Calculated properties

r2SCAN run on Y3MgAu3In2 (space group Amm2) finished: unscreened Drude plasma energy = 3.61 eV, minimum principal-axis bare plasma energy ħω_p,min = 2.34 eV, energy of the lowest-lying plasmon = 11.28 eV, LSPR quality factor −ε′/ε″ (λ = 633 nm) = 0.22, percentage of solar radiation absorbed by an opaque slab = 42 %, visible light transmittance of a 10 nm film = 25 %
r2SCAN run on cubic CuHgCr4S8 (space group F-43m, #216) finished: unscreened Drude plasma energy = 1.44 eV, energy of the lowest-lying plasmon = 20.21 eV, percentage of solar radiation absorbed by an opaque slab = 70 %, visible light transmittance of a 10 nm film = 49 %, absorptive part ε2 of the interband dielectric function averaged from 800 to 2500 nm = 3.5